DFT results

DFT-PBEsol predicts that MgRuRhSi (F4̄3m, #216) has a density of states within about 0.2 eV of the Fermi level of 0.306 states/eV per atom, a mean Fermi velocity of 7.490 10⁵ m/s, a shear modulus (Hill average) of 103.8 GPa, a Young's modulus (Hill average) of 266.8 GPa, an elastic constant C11 of 372.2 GPa and an elastic constant C12 of 125.2 GPa.

DFT-PBEsol gives a neutral Sc vacancy (V_Sc) in YScO₂ (R3̄m, #166) (relative to the pure elements, supercell of 28 atoms) a formation energy of 2.76 eV.